Simulation summary

Ba2La2O2SeS2 (C2/m) / SevenNet-0 (machine-learned potential) / speed of sound (shear waves, polycrystal): 1.963 km s⁻¹ / Debye temperature (elastic): 215.4 K
La2Au4ZnCd3 (C222) / WC / D(E) averaged from about 0.4 eV below to about 0.4 eV above E_F: 0.524 states/eV per atom
Ca2Rh3Ni (R-3m), -1% uniaxial deformation along [1-100] / PET-OMat-S (machine-learned potential) / min. optical phonon freq. at Γ (imag. as negative): 101.1 cm^-1
Sr4SnTe5 (I4/mmm), +1.5% uniaxial strain along [001] / HSE06 / calculated smallest direct gap: 1.201 eV
InAlB2SbP3 (Pmm2) / r2SCAN+SOC / mean atomic volume: 18.6 Å^3/atom
Nb5Mo3 (P4/mmm), biaxially strained by +2% in the (100) plane, cell otherwise fixed / SevenNet-l3i5 (machine-learned potential) (remark: without LO-TO splitting) / highest phonon wavenumber at q = 0 (without LO–TO splitting): 181 cm^-1
La3FeBi (R3m) / AM05 / D(E) averaged from about 0.4 eV below to about 0.4 eV above E_F: 0.777 states/eV per atom
Cs2KRbTe2 (P-4m2) / evGW@r2SCAN / calculated band gap: 3.65 eV
BaMg3SnN4 (Cm) / LDA / calculated band gap: 1.24 eV
InP (indium monophosphide) / rMGGAC / calculated band gap: 1.99 eV [measured: band gap 1.42 eV (zincblende, direct)]
Ba2CaB2O6 (R-3m) / r²SCAN / min. optical phonon freq. at Γ (imag. as negative): 40.11 cm^-1
Sn3Si6C (Imm2), at p = 4 GPa / OFR2 / D(E) averaged from about 0.2 eV below to about 0.2 eV above E_F: 0.122 states/eV per atom
TaCoPtZn (I-4m2) / PBEsol / bulk modulus B: 237 GPa
La2MnO2 (I4/mmm) / HSE06 (remark: not the ground state) / D(E) averaged from about 0.2 eV below to about 0.2 eV above E_F: 0.307 states/eV per atom / spin polarisation of the electronic states near the Fermi level: 23.12 % / largest single-site spin moment (m_max): 4.526 μ_B
Zn3SnTe4 (I-42m) / PET-OMat-S (machine-learned potential) / mean atomic volume: 33.4 Å^3/atom
Cu2ZnSiS2Se2 (Fmm2), -1% (001) biaxial strain / MACE-MPA-0 (machine-learned potential) / mean atomic volume: 20.0 Å^3/atom
TaNbGe2Si2 (Amm2) / r²SCAN / heat of formation: -0.28 eV per atom
Gd2Rh6BC (Fm-3m) / PBEsol / D(E) averaged from about 0.2 eV below to about 0.2 eV above E_F: 0.547 states/eV per atom / spin polarisation of the electronic states near the Fermi level: 2.61 % / largest single-site spin moment (m_max): 6.934 μ_B
RhB (rhodium monoboride) (I4_1md) / rev-vdW-DF2 / mean atomic volume: 10.4 Å^3/atom
GaB2N2P (I-4m2), at p = 3 GPa / PBEsol (remark: without LO-TO splitting) / highest phonon wavenumber at q = 0 (without LO–TO splitting): 938 cm^-1
NaAgCdS2 (P3m1) / PBEsol / mean atomic volume: 21.2 Å^3/atom
As2Sb2SeSTe4 (P2/m) / rVV10 / mean atomic volume: 29.6 Å^3/atom
Cs2PbCl5Br (I4mm) / SCAN / mean atomic volume: 33.0 Å^3/atom
BaPdSnSi2 (I4mm), strained +4.5% in shear between [001] and [110] / MACE-MPA-0 (machine-learned potential) (remark: without LO-TO splitting) / highest phonon wavenumber at q = 0 (without LO–TO splitting): 263 cm^-1